Computed values

When Br1 Cl1 I1 La1 [R3m, #160] is calculated with DFT-LDA (remark: doubtful), the average electron effective mass is 8.39 m_e.

We ran SevenNet-0 (machine-learned potential) on TiTaAl2 [Cmmm] and found that its K0 is 148 GPa.

When Co1 Ni1 Sc2 Zn2 Zr2 [I4mm, #107] is calculated with MS-B86bl (remark: doubtful: the average over energy may be far from the value at the Fermi level itself, and can even change the other way), the DOS within ~0.2 eV of EF is 0.784 states/eV per atom.

We ran BEEF-vdW on Pt8 W1 [I4/mmm, #139] and found that its mean atomic volume is 15.9 Å³/atom.

We ran r2SCAN meta-GGA on Ca2 Hf1 P4 Zr1 [P2/m, #10] and found that its DOS within ~0.2 eV of EF is 0.103 states/eV per atom, its Hill shear modulus is 60.42 GPa, its VRH Young's modulus is 147.1 GPa, its Poisson's ratio (Voigt–Reuss–Hill average) is 0.217, its longitudinal acoustic velocity (polycrystalline average) is 5.993 km/s and its polycrystalline transverse sound velocity is 3.602 km/s.

We ran r2SCAN meta-GGA on Cd3 S1 Te2 [P-3m1, #164] (same cell size and shape as Ca3STe2) and found that its DOS within ~0.2 eV of EF is 0.287 states/eV per atom.

When LaLuO3 [Pnma] (-2% uniaxial strain along [100]) is calculated with r2SCAN meta-GGA, the mean atomic volume is 14.5 Å³/atom.

When In2BiSbTe4 [P2/m] is calculated with r2SCAN meta-GGA, the length of lattice vector a is 7.821 Å, the b is 4.505 Å, the cell parameter along the c axis is 7.902 Å, the density ρ is 6.761 g/cm^3, the average nearest-neighbor distance is 3.170 Å and the conventional-cell β is 109.1 deg.

When Y2SSe2 [R-3m] is calculated with PET-OMAD-S+D3(BJ) (machine-learned potential) (remark: without LO-TO splitting), the ω_max(Γ) is 285 cm⁻¹.

We ran GGA-PBEsol on Cs2 O2 S2 W1 [C2/c, #15] and found that its lowest Γ-point phonon frequency excluding acoustic modes (imaginary reported as negative) is 24.31 cm⁻¹, its mean electronic dielectric constant ε∞ is 3.336 and its long-wavelength index of refraction (isotropic average) is 1.827.

We ran HSE06 hybrid DFT on Nb1 Pt1 [P4/nmm, #129] (remark: without LO-TO splitting) and found that its ω_max(Γ) is 257 cm⁻¹.

When Cr3 S5 Se1 V1 [P1, #1] is calculated with PBEsol+DMFT (remark: not the ground state), the largest lasting magnetic moment of any d shell in the paramagnetic regime is 3.088 μ_B and the largest instantaneous d-shell magnetic moment is 3.309 μ_B.